DFT results

- AlCd₃Zn₂ in Cmmm: PET-OMAD-S (machine-learned potential) (remark: without LO-TO splitting) highest phonon wavenumber at q = 0 (without LO–TO splitting) 202 cm⁻¹
- NPtTi₃ in Pm-3m, lattice fixed to that of Cr₃PtN: MACE-MPA-0 (machine-learned potential) (remark: without LO-TO splitting) highest phonon wavenumber at q = 0 (without LO–TO splitting) 800 cm⁻¹
- ordered Cd₀.₂Hg₀.₈S₀.₂Se₀.₈ in Imm2: PET-OMAD-S (machine-learned potential) bulk elastic modulus 52 GPa
- AgMoTaW in Cmm2: PBEsol+DMFT highest long-lived on-site d-electron moment in the paramagnetic (PM) phase 0.108 Bohr magnetons, largest equal-time local magnetic moment of any d shell 1.779 Bohr magnetons, quasiparticle mass renormalization 1.056
- AuCuHgS₄Si in I-4: r2SCAN cell volume per atom 20.5 Å³ per atom
- BiCsSSe in Cm: HSE06 computed band gap Eg 1.67 eV
- Cu₂Ti₅W in I4/mmm: PBEsol density of states within about 0.2 eV of the Fermi energy 1.312 states/eV per atom
- ordered GaP₀.₅Sb₀.₅ in I-42d: DD-RSH-CAM computed band gap Eg 1.51 eV
- NiAs-type scandium monotelluride, [1-100] axis strained uniaxially by +1%: AM05 density of states within about 0.2 eV of the Fermi energy 0.855 states/eV per atom
- LaNaO₆Sn₂ in R3: PBEsol (remark: doubtful: the cell is unstable against strain in DFT) c11 245.4 GPa, c12 134.7 GPa, c13 86.53 GPa, c33 174.6 GPa, c44 -311.5 GPa
- molybdenum sesquioxide (Mo₂O₃) in R-3c: PET-MAD-S 1.6 (machine-learned potential) (remark: without LO-TO splitting) highest phonon wavenumber at q = 0 (without LO–TO splitting) 661 cm⁻¹
- GaPSc₂ in Cmcm: PBEsol cell volume per atom 18.8 Å³ per atom